Simulation summary

compound  space group  case  method  remark  result  measured
C3Si2V  P3m1  -  HSE06  without LO-TO splitting  top optical phonon 827 cm⁻¹  -
B3N2P  I-4m2  -0.8% uniaxial strain along [110]  PBEsol on HSE06 bands+SOC  doubtful  hole mobility at 300 K (along the stress) 184.9 cm²/(V s)  -
elpasolite Cl6Cs2KSc  Fm-3m  -  optB88-vdW  -  calculated smallest direct gap 4.035 eV  -
Ti2Co2Cu  Immm  -  HSE06  -  density of states within about 0.2 eV of the Fermi level 0.618 states/eV per atom  -
HfO8Sn3  Pm  -  r²SCAN50  -  calculated band gap 7.29 eV  -
GeMg4N8Si3  P1  -  HSE06  doubtful: it includes the strain energy of another functional's geometry  energy of mixing from MgSiN2 and MgGeN2 in the Pna21 structure 3.742 meV/atom  -
O2Sn  Pa-3  on the lattice of PbO2  r2SCAN  -  calculated smallest direct gap 0.210 eV  O2Sn (P42/mnm): band gap = 3.6 eV (n-type)
Hg2Mg2SSe3  P3m1  -  HISS  -  volume 26.6 Å³ per atom  -
GeMgSe2  P6_3mc  on the lattice of MgGeS2  HSE06  -  calculated band gap 1.50 eV  -
Hf4ScTi  Amm2  -  PBEsol  -  volume 20.9 Å³ per atom  -
O8P2SnSr  P-3  -  HSE06  -  energy of formation -2.43 eV per atom  -
MoN2Zr  P-6m2  -  LDA  -  density of states within about 0.2 eV of the Fermi level 0.547 states/eV per atom; mean Fermi velocity 2.652 10⁵ m/s  -
AlB2N3  P3m1  +2% biaxial strain in the (11-20) plane, other dimensions held  evGW0@r²SCAN  -  calculated band gap 4.68 eV  -
AsBa4BiO8  Cmmm  -  HSE06  -  calculated band gap 2.61 eV  -
Rb2Au2SeS3  Amm2  -  PBEsol  -  shear modulus (Hill average) 12.59 GPa; Young's modulus (Hill average) 32.41 GPa; highest zone-centre vibration of the computed cell 324.7 cm⁻¹; energy of mixing from RbAuS2 and RbAuSe2 in the P4/mbm structure 3.310 meV/atom; Poisson's ratio (Hill average) 0.287; longitudinal speed of sound in a polycrystal 2.708 km/s  -
Ag2SSe3Y2  Cm  at 4 GPa  r2SCAN  -  lowest optical phonon at the zone centre (negative if imaginary) 22.26 cm⁻¹; mean electronic relative permittivity 7.447; long-wavelength refractive index (mean over directions) 2.729  -
CaSe2Zr  P6_3/mmc  -  r2SCAN  -  volume 22.7 Å³ per atom  -
Cu2GaScTe4  I-4  on the lattice of Cu2GaAlTe4  HSE06  -  calculated smallest direct gap 1.844 eV  -
Al3AsP2  P3m1  -  PBEsol  without LO-TO splitting  top optical phonon 434 cm⁻¹  -
Ga7N2P2As3  R3m  -0.75% biaxial strain in the (0001) plane  GFN1-xTB (tight binding)  -  energy relative to the unstrained cell 1.069 meV/atom; mean in-plane stress, positive in tension -1.125 GPa  -
BaBiCaO6P  R3  -  SOGGA11  doubtful: it includes the strain energy of another functional's geometry  energy of formation -1.65 eV per atom  -
CuNb2Sb3  P-4m2  -1.5% uniaxial strain along [001]  HSE06  -  density of states within about 0.2 eV of the Fermi level 0.439 states/eV per atom; energy relative to the unstrained cell 2.669 meV/atom; uniaxial stress, positive in tension -3.267 GPa  -
Al2In4NSb5  Pm  -  HSE06  -  volume 29.1 Å³ per atom  -
AlCr6Ge  Pm-3  -  MACE-MPA-0 (machine-learned potential)  -  shear modulus (Hill average) 121.5 GPa; Young's modulus (Hill average) 303.4 GPa; elastic constant C11 394.7 GPa; elastic constant C12 104.5 GPa; elastic constant C44 107.9 GPa; Poisson's ratio (Hill average) 0.249  -
BaCdCu2P2  P-3m1  on the lattice of BaMgCu2P2  r2SCAN  without LO-TO splitting  top optical phonon 262 cm⁻¹  -
AlSnSeS  Ima2  -  TM  -  energy of formation -0.68 eV per atom  -
Hf2Na2O5  C2/m  -0.75% uniaxial strain along [100]  r2SCAN  -  lowest optical phonon at the zone centre (negative if imaginary) 26.05 cm⁻¹; mean electronic relative permittivity 2.920; long-wavelength refractive index (mean over directions) 1.709  -
Ge2MgSrZn2  P-3m1  -0.8% biaxial strain in the (0001) plane  r2SCAN  -  lowest optical phonon at the zone centre (negative if imaginary) 51.36 cm⁻¹  -
Cd2PbSSeTe  I4mm  -  PBEsol  -  lowest optical phonon at the zone centre (negative if imaginary) 23.08 cm⁻¹  -
Sc6TaNbO2  Fm-3m  -  LDA  -  volume 16.1 Å³ per atom  -
C3Si5  Amm2  at 16 GPa  PBEsol  -  longest distance from Si to its first shell of neighbours 1.932 Å; change in volume -9.165 %  -
BaBi  P-62m  -  PET-OMat-S (machine-learned potential)  -  shear modulus (Hill average) 14.13 GPa; Young's modulus (Hill average) 34.82 GPa; elastic constant C11 39.37 GPa; elastic constant C12 23.09 GPa; elastic constant C13 0.54 GPa; elastic constant C33 68.25 GPa  -